r²SCAN run on Pd2RhAl3 (P-3m1, #164) finished: ρ_calc = 7.901 g cm⁻³, average distance from each atom to its closest neighbor = 2.599 Å, lattice parameter along the a axis = 4.281 Å, cell parameter along the c axis = 5.254 Å, average distance d_avg from Rh to the 8 nearest atoms = 2.617 Å, average distance d_avg from Pd to the 8 nearest atoms = 2.627 Å